Relaxed structures from a DFT study of Cl on Te's site at the Zn core of the 30° Shockley partial in ZnTe (F-43m)

They can include metastable forms and reference structures, such as a clean host or a free molecule. Learned potentials proposed many of the starting structures, and made any amorphous part.

The defect in the dipole's cell (ClTe287Zn288, charge -3), relaxed in r2SCAN:
576
Lattice="23.1802 -21.2111 1.0321 21.8721 21.2111 -1.1864 0 0 17.2967" pbc="T T T"
Te 11.874 10.128 -0.57
Zn 29.396 11.072 -0.532
Te 29.388 13.699 -0.489
Te 16.927 6.589 -0.395
Te 24.46 6.612 -0.369
Zn 19.424 7.475 -0.361
Zn 26.954 7.5 -0.439
Te 19.413 10.125 -0.38
Te 26.914 10.145 -0.443
Zn 14.386 10.998 -0.444
Zn 21.912 11.016 -0.38
Te 14.422 13.652 -0.417
Zn 24.423 14.565 -0.38
Zn 24.517 3.97 -0.276
Te 21.925 13.663 -0.343
Zn 16.929 14.539 -0.345
Te 24.464 17.209 -0.297
Zn 19.505 18.09 -0.237
Zn 22.203 0.459 -0.072
Zn 14.729 0.35 -0.005
Te 24.941 -3.949 0.12
Zn 19.891 -3.103 0.106
Cl 27.118 -0.637 0.134
Te 17.418 -3.988 0.171
Te 32.605 -3.872 0.229
Zn 27.434 -3.075 0.212
Te 15.001 -7.526 0.361
Zn 32.579 -6.537 0.353
Zn 12.471 -3.079 0.359
Zn 10.016 -6.63 0.595
Te 9.999 -4.021 0.648
Zn 35.156 -3.004 0.713
Te 40.179 -4.025 0.783
Zn 5.09 -3.083 0.819
Te 42.867 -0.467 0.938
Te 5.186 -0.434 0.94
Zn 40.4 0.435 1.014
Zn 2.738 0.464 1.046
Te 35.237 -0.391 1.112
Te 40.546 3.089 1.217
Zn 5.51 3.986 1.285
Zn 35.597 4.021 1.383
Te 35.653 6.666 1.426
Te 33.117 3.213 1.547
Zn 8.103 7.491 1.483
Te 10.684 2.983 1.566
Zn 30.67 7.565 1.584
Te 30.644 10.198 1.61
Zn 13.166 3.911 1.715
Te 13.148 6.583 1.669
Te 28.201 6.608 1.711
Te 15.651 10.119 1.73
Zn 25.665 11.031 1.727
Zn 28.155 14.587 1.689
Te 25.818 2.997 1.827
Zn 28.28 3.957 1.804
Te 20.7 6.607 1.808
Zn 15.651 7.462 1.756
Zn 23.196 7.489 1.794
Te 23.169 10.135 1.777
Zn 18.153 11.005 1.781
Te 18.178 13.655 1.818
Te 25.663 13.674 1.768
Zn 20.679 14.549 1.828
Te 30.778 -0.481 1.912
Te 18.278 3.071 1.866
Zn 20.759 3.96 1.888
Te 20.736 17.196 1.916
Zn 23.237 18.107 1.881
Zn 11.166 0.308 1.984
Zn 25.972 0.344 2.041
Te 23.485 -0.476 2.065
Zn 18.485 0.43 2.087
Te 16.04 -0.472 2.164
Te 26.152 -18.096 2.298
Zn 21.162 -17.222 2.337
Te 21.155 -3.991 2.277
Zn 16.159 -3.11 2.338
Zn 23.636 -3.119 2.268
Zn 31.246 -3.073 2.321
Te 21.243 -14.571 2.407
Te 28.752 -14.563 2.409
Zn 23.743 -13.685 2.384
Te 23.769 -11.031 2.403
Zn 18.764 -10.159 2.443
Zn 26.273 -10.154 2.419
Te 18.741 -7.515 2.417
Te 26.261 -7.5 2.381
Zn 21.228 -6.637 2.367
Zn 28.77 -6.633 2.432
Te 28.728 -3.978 2.354
Zn 16.268 -13.684 2.498
Te 16.276 -11.041 2.525
Te 31.3 -11.045 2.503
Te 33.826 -7.481 2.545
Zn 13.749 -6.655 2.538
Te 13.71 -4.034 2.488
Zn 33.107 0.701 2.512
Zn 33.808 -10.153 2.604
Zn 11.278 -10.162 2.684
Te 11.262 -7.535 2.728
Zn 36.35 -6.638 2.765
Te 36.412 -3.992 2.856
Zn 8.806 -3.097 2.854
Te 6.305 -3.993 2.955
Zn 38.937 -3.116 2.951
Te 8.86 -0.47 3.089
Te 39.14 -0.471 3.148
Zn 44.084 0.449 3.117
Zn 6.441 0.491 3.094
Te 1.496 -0.448 3.198
Zn 36.638 0.368 3.254
Zn 39.282 3.968 3.389
Te 6.774 3.12 3.451
Te 36.813 3.058 3.502
Zn 9.361 3.936 3.639
Zn 34.417 7.553 3.606
Zn 31.995 4.125 3.749
Te 9.349 6.606 3.67
Te 31.908 6.746 3.742
Zn 11.869 7.462 3.812
Te 11.878 10.139 3.758
Zn 29.397 11.065 3.787
Te 29.388 13.695 3.834
Te 14.502 3.055 3.933
Te 29.542 3.089 3.937
Te 16.932 6.595 3.934
Te 24.468 6.579 3.933
Zn 26.951 7.5 3.876
Te 19.415 10.127 3.945
Te 26.912 10.144 3.877
Zn 14.387 11.013 3.882
Zn 21.915 11.015 3.944
Te 14.415 13.668 3.906
Zn 24.424 14.564 3.943
Te 22.051 3.072 4.048
Zn 16.991 3.942 4.014
Zn 24.548 3.921 3.988
Zn 19.429 7.477 3.966
Te 21.927 13.662 3.98
Zn 16.924 14.547 3.982
Te 24.466 17.208 4.023
Zn 29.685 0.423 4.143
Zn 19.496 18.095 4.09
Te 27.203 -0.47 4.225
Zn 22.227 0.433 4.219
Te 12.352 -0.495 4.313
Te 19.764 -0.461 4.251
Zn 14.783 0.428 4.316
Te 24.924 -3.984 4.439
Zn 19.893 -3.104 4.432
Te 22.403 -18.109 4.49
Zn 24.913 -17.212 4.47
Te 24.995 -14.557 4.543
Te 22.491 -7.51 4.534
Zn 24.989 -6.632 4.535
Te 17.425 -3.996 4.5
Zn 27.429 -3.104 4.486
Te 17.501 -14.587 4.644
Zn 19.99 -13.697 4.577
Zn 27.512 -13.681 4.575
Te 20.013 -11.044 4.6
Te 27.54 -11.02 4.587
Zn 22.507 -10.16 4.566
Te 30.069 -7.476 4.61
Zn 17.483 -6.635 4.583
Te 32.609 -3.858 4.556
Zn 12.452 -3.106 4.64
Zn 15.028 -10.163 4.7
Zn 30.06 -10.146 4.662
Te 15.006 -7.531 4.69
Zn 32.579 -6.526 4.676
Te 12.534 -11.023 4.831
Zn 10.02 -6.65 4.913
Zn 33.214 0.706 4.866
Te 10 -4.033 4.986
Zn 35.184 -3.062 5.028
Te 40.169 -4.018 5.114
Zn 5.092 -3.085 5.137
Te 5.198 -0.436 5.248
Te 42.831 -0.46 5.264
Zn 40.346 0.432 5.342
Zn 10.043 0.31 5.41
Zn 2.751 0.465 5.362
Te 35.508 -0.48 5.483
Te 40.532 3.087 5.536
Zn 5.526 3.981 5.626
Zn 35.633 4.031 5.685
Te 35.666 6.673 5.744
Te 10.58 2.978 5.809
Zn 8.112 7.472 5.843
Te 33.175 3.204 5.886
Zn 30.667 7.584 5.919
Te 30.646 10.213 5.939
Zn 13.129 3.83 6.048
Te 13.122 6.532 5.995
Te 28.198 6.634 6.033
Zn 25.664 11.025 6.049
Zn 28.147 14.58 6.013
Zn 28.274 3.984 6.07
Te 20.709 6.601 6.128
Zn 15.625 7.439 6.08
Zn 23.208 7.471 6.097
Te 15.64 10.104 6.05
Te 23.172 10.122 6.094
Zn 18.144 10.996 6.104
Te 18.176 13.649 6.138
Te 25.658 13.667 6.092
Zn 20.677 14.548 6.148
Te 18.294 3.071 6.194
Te 25.79 3.082 6.174
Zn 20.78 3.954 6.204
Te 20.739 17.196 6.235
Zn 23.241 18.107 6.203
Te 31.08 -0.367 6.262
Zn 25.92 0.44 6.345
Te 23.46 -0.461 6.4
Zn 18.501 0.427 6.399
Te 16.052 -0.464 6.479
Te 26.163 -18.096 6.623
Te 21.16 -3.986 6.602
Zn 16.148 -3.106 6.65
Zn 23.645 -3.104 6.581
Zn 31.254 -2.978 6.641
Zn 21.152 -17.225 6.659
Te 21.24 -14.572 6.73
Te 28.757 -14.568 6.742
Zn 23.74 -13.684 6.707
Te 23.771 -11.029 6.727
Zn 26.276 -10.144 6.741
Te 18.741 -7.513 6.745
Te 26.273 -7.49 6.703
Zn 21.227 -6.631 6.691
Te 28.749 -3.946 6.654
Zn 16.278 -13.679 6.821
Te 31.302 -11.06 6.843
Zn 18.766 -10.156 6.769
Zn 28.784 -6.599 6.752
Te 13.696 -4.014 6.804
Te 16.28 -11.038 6.851
Zn 33.804 -10.15 6.931
Te 33.82 -7.48 6.87
Zn 13.748 -6.635 6.853
Zn 11.281 -10.151 7.011
Te 11.264 -7.524 7.058
Zn 36.345 -6.643 7.104
Te 36.398 -4.001 7.211
Zn 8.767 -3.059 7.158
Te 6.288 -4.005 7.279
Zn 38.919 -3.115 7.286
Zn 6.482 0.402 7.418
Zn 44.09 0.449 7.426
Te 8.875 -0.503 7.548
Te 39.131 -0.468 7.514
Te 1.505 -0.448 7.513
Zn 36.652 0.451 7.683
Zn 39.307 3.981 7.721
Te 6.76 3.068 7.789
Te 36.829 3.109 7.841
Zn 34.419 7.542 7.926
Zn 9.347 3.808 7.986
Zn 31.948 4.078 8.041
Te 9.357 6.529 8.015
Te 31.915 6.715 8.054
Zn 11.857 7.451 8.13
Te 11.872 10.129 8.079
Zn 29.397 11.075 8.114
Te 29.498 3.116 8.236
Zn 26.953 7.507 8.202
Te 26.914 10.152 8.204
Zn 14.385 10.999 8.205
Te 14.419 13.654 8.231
Te 29.39 13.702 8.159
Zn 29.693 0.469 8.331
Te 14.488 3.017 8.258
Zn 16.967 3.931 8.323
Zn 24.538 3.969 8.331
Te 16.929 6.588 8.251
Te 24.461 6.614 8.27
Zn 19.428 7.472 8.281
Te 19.415 10.124 8.265
Zn 21.914 11.014 8.256
Te 21.926 13.662 8.301
Zn 16.927 14.54 8.303
Zn 24.423 14.565 8.266
Te 22.054 3.08 8.381
Te 24.464 17.209 8.35
Zn 19.503 18.09 8.411
Te 12.338 -0.548 8.509
Te 27.209 -0.444 8.493
Te 19.755 -0.456 8.586
Zn 14.732 0.35 8.642
Zn 22.218 0.438 8.552
Te 22.4 -18.109 8.809
Zn 24.91 -17.213 8.788
Te 17.418 -3.988 8.82
Te 24.933 -3.974 8.754
Zn 19.89 -3.1 8.751
Zn 27.434 -3.081 8.778
Te 24.991 -14.558 8.865
Zn 19.997 -13.691 8.902
Zn 27.505 -13.677 8.895
Te 20.019 -11.039 8.924
Te 27.537 -11.017 8.91
Zn 22.512 -10.155 8.889
Te 22.496 -7.505 8.855
Te 30.062 -7.467 8.934
Zn 17.479 -6.628 8.907
Zn 24.994 -6.624 8.852
Te 32.593 -3.866 8.877
Te 17.509 -14.577 8.971
Zn 15.025 -10.159 9.023
Zn 30.052 -10.131 8.981
Te 15.001 -7.524 9.009
Zn 32.574 -6.528 9.001
Zn 12.472 -3.078 9.008
Te 12.534 -11.03 9.153
Zn 10.018 -6.629 9.243
Te 10 -4.02 9.296
Te 40.177 -4.025 9.431
Zn 35.139 -3.008 9.36
Zn 5.09 -3.083 9.466
Te 42.866 -0.467 9.585
Te 5.185 -0.433 9.588
Zn 40.4 0.436 9.659
Zn 2.737 0.464 9.694
Te 35.259 -0.393 9.76
Te 40.546 3.089 9.865
Zn 5.509 3.987 9.934
Zn 35.614 4.031 10.032
Te 35.661 6.674 10.074
Zn 8.101 7.497 10.135
Te 10.685 2.984 10.214
Te 33.137 3.232 10.189
Zn 30.677 7.577 10.227
Te 13.15 6.584 10.316
Te 30.649 10.208 10.257
Zn 28.157 14.59 10.336
Zn 13.167 3.912 10.361
Zn 28.286 3.986 10.411
Te 28.205 6.636 10.358
Zn 15.653 7.462 10.401
Zn 23.191 7.505 10.419
Te 15.652 10.12 10.376
Te 23.168 10.147 10.419
Zn 18.155 11.005 10.426
Zn 25.666 11.037 10.373
Te 25.664 13.679 10.416
Te 30.84 -0.453 10.527
Te 18.281 3.074 10.513
Te 25.799 3.093 10.504
Zn 20.765 3.959 10.52
Te 20.702 6.607 10.453
Te 18.179 13.655 10.465
Zn 20.681 14.547 10.473
Zn 23.237 18.107 10.529
Zn 11.167 0.309 10.631
Zn 25.976 0.448 10.641
Te 20.736 17.195 10.563
Te 23.498 -0.448 10.724
Zn 18.488 0.432 10.729
Te 16.043 -0.47 10.813
Te 26.151 -18.095 10.947
Te 21.167 -3.98 10.921
Zn 23.65 -3.094 10.891
Zn 21.162 -17.222 10.986
Zn 23.744 -13.684 11.033
Te 26.263 -7.497 11.025
Zn 21.232 -6.627 11.012
Te 28.717 -3.962 10.978
Zn 16.163 -3.108 10.987
Zn 31.23 -3.036 10.967
Te 21.244 -14.57 11.055
Te 28.751 -14.561 11.059
Zn 16.275 -13.678 11.146
Te 23.769 -11.03 11.052
Zn 18.768 -10.154 11.091
Zn 26.273 -10.15 11.066
Te 18.745 -7.509 11.065
Zn 28.77 -6.611 11.08
Te 13.713 -4.031 11.138
Zn 33.144 0.72 11.132
Te 16.281 -11.036 11.173
Te 31.296 -11.038 11.161
Te 33.822 -7.48 11.193
Zn 13.753 -6.652 11.187
Zn 11.283 -10.156 11.332
Zn 33.807 -10.15 11.253
Te 11.266 -7.529 11.377
Zn 36.347 -6.637 11.414
Te 36.408 -3.992 11.503
Zn 8.807 -3.095 11.502
Te 6.306 -3.99 11.603
Zn 38.934 -3.117 11.6
Te 8.861 -0.468 11.736
Zn 6.441 0.491 11.742
Te 39.151 -0.473 11.797
Te 1.495 -0.448 11.846
Zn 44.083 0.45 11.765
Zn 36.652 0.367 11.905
Zn 39.285 3.969 12.04
Te 6.775 3.121 12.099
Te 36.817 3.059 12.155
Zn 9.362 3.937 12.287
Te 9.35 6.607 12.318
Zn 34.424 7.559 12.252
Zn 32.014 4.137 12.388
Te 31.914 6.756 12.387
Te 11.88 10.14 12.405
Zn 29.402 11.073 12.434
Zn 11.871 7.463 12.459
Zn 26.957 7.517 12.52
Te 26.915 10.159 12.527
Zn 14.389 11.013 12.529
Te 29.39 13.702 12.483
Te 14.503 3.056 12.58
Te 29.555 3.105 12.553
Zn 24.509 4.015 12.617
Te 16.933 6.597 12.581
Te 24.455 6.647 12.585
Zn 19.43 7.48 12.61
Te 19.416 10.128 12.592
Zn 21.915 11.017 12.591
Te 14.416 13.668 12.554
Te 21.928 13.664 12.628
Zn 16.926 14.546 12.629
Zn 24.425 14.566 12.592
Zn 29.735 0.449 12.727
Te 22.047 3.084 12.7
Zn 16.991 3.945 12.658
Te 24.466 17.21 12.672
Zn 19.497 18.094 12.738
Te 27.24 -0.452 12.843
Te 19.761 -0.456 12.904
Zn 22.216 0.44 12.856
Te 12.352 -0.493 12.961
Zn 14.783 0.429 12.963
Te 22.403 -18.107 13.139
Zn 24.913 -17.21 13.119
Te 17.433 -3.992 13.149
Te 24.927 -3.977 13.074
Zn 19.903 -3.101 13.075
Zn 27.425 -3.104 13.117
Te 24.996 -14.554 13.192
Zn 19.992 -13.694 13.226
Zn 27.513 -13.676 13.224
Te 20.016 -11.041 13.248
Te 27.54 -11.013 13.237
Zn 22.51 -10.156 13.213
Te 22.494 -7.504 13.18
Zn 17.488 -6.631 13.231
Zn 24.992 -6.63 13.176
Te 32.606 -3.861 13.199
Te 17.504 -14.585 13.293
Zn 15.033 -10.159 13.349
Zn 30.054 -10.123 13.317
Te 15.011 -7.527 13.339
Te 30.056 -7.445 13.273
Zn 32.577 -6.527 13.323
Zn 12.454 -3.104 13.289
Te 12.538 -11.017 13.48
Zn 33.267 0.729 13.481
Zn 10.023 -6.646 13.562
Te 10.002 -4.029 13.635
Zn 35.18 -3.067 13.677
Te 40.17 -4.018 13.761
Zn 5.093 -3.084 13.785
Te 42.833 -0.461 13.914
Te 5.197 -0.435 13.896
Zn 40.349 0.433 13.994
Zn 2.75 0.465 14.01
Te 35.528 -0.488 14.136
Zn 10.043 0.311 14.058
Te 40.534 3.088 14.187
Zn 5.527 3.982 14.274
Zn 35.634 4.032 14.337
Te 35.667 6.674 14.393
Te 10.581 2.977 14.456
Te 33.171 3.209 14.536
Zn 8.112 7.474 14.489
Zn 25.716 0.635 14.592
Te 13.123 6.532 14.642
Zn 30.676 7.592 14.564
Te 30.648 10.218 14.587
Zn 13.129 3.831 14.695
Zn 28.311 3.999 14.673
Te 28.204 6.643 14.68
Zn 15.626 7.44 14.727
Te 15.642 10.104 14.698
Zn 25.665 11.029 14.702
Te 25.658 13.67 14.742
Zn 28.148 14.581 14.663
Te 18.289 3.074 14.843
Te 25.783 3.193 14.814
Zn 20.768 3.964 14.848
Te 20.704 6.609 14.78
Zn 23.197 7.491 14.763
Te 23.169 10.137 14.751
Zn 18.146 10.996 14.752
Te 18.177 13.648 14.786
Zn 20.679 14.547 14.798
Te 31.115 -0.392 14.853
Te 20.74 17.195 14.883
Zn 23.242 18.107 14.852
Zn 18.495 0.432 15.049
Te 16.049 -0.463 15.128
Te 23.453 -0.467 15.071
Zn 23.668 -3.125 15.223
Te 26.164 -18.095 15.271
Zn 21.154 -17.222 15.309
Zn 21.234 -6.626 15.34
Te 21.172 -3.976 15.252
Te 28.727 -3.865 15.337
Zn 16.15 -3.106 15.297
Zn 31.273 -3.004 15.3
Te 21.242 -14.569 15.379
Te 28.758 -14.567 15.389
Zn 23.743 -13.678 15.356
Te 23.775 -11.021 15.375
Zn 18.77 -10.152 15.417
Zn 26.28 -10.134 15.391
Te 18.747 -7.508 15.394
Te 26.276 -7.473 15.351
Zn 28.773 -6.546 15.416
Zn 16.281 -13.677 15.47
Te 31.303 -11.055 15.488
Te 16.284 -11.036 15.5
Te 33.823 -7.482 15.517
Zn 13.75 -6.634 15.501
Te 13.698 -4.013 15.453
Zn 33.807 -10.151 15.578
Zn 11.284 -10.149 15.66
Te 11.266 -7.522 15.706
Zn 36.348 -6.645 15.753
Zn 8.767 -3.058 15.806
Te 6.288 -4.004 15.927
Te 36.401 -4.003 15.859
Zn 38.922 -3.115 15.934
Zn 6.481 0.402 16.066
Zn 44.091 0.449 16.076
Te 8.874 -0.502 16.196
Te 39.133 -0.468 16.166
Te 1.506 -0.448 16.162
Zn 36.653 0.449 16.341
Te 6.76 3.068 16.437
Zn 39.305 3.982 16.371
Te 36.826 3.107 16.493
Zn 9.348 3.806 16.633
Zn 34.416 7.536 16.574
Zn 31.941 4.072 16.693
Te 9.358 6.526 16.66
Te 31.907 6.71 16.703
Zn 11.858 7.45 16.778
Te 14.486 3.017 16.907
Te 29.461 3.098 16.882
Zn 30.049 0.567 16.978
Te 22.041 3.088 17.031
Zn 16.963 3.932 16.975
Te 12.335 -0.549 17.158
Te 19.751 -0.457 17.233
Zn 24.911 -17.212 17.436
Te 22.401 -18.108 17.457
Te 24.992 -14.556 17.513
Zn 27.506 -13.676 17.543
Zn 22.518 -10.147 17.537
Te 22.507 -7.493 17.505
Zn 25.008 -6.612 17.504
Te 17.509 -14.576 17.62
Zn 19.998 -13.687 17.551
Te 20.023 -11.035 17.573
Te 27.538 -11.014 17.557
Zn 30.052 -10.128 17.624
Te 30.062 -7.46 17.576
Zn 17.479 -6.629 17.556
Zn 15.023 -10.162 17.671
Te 12.531 -11.035 17.802
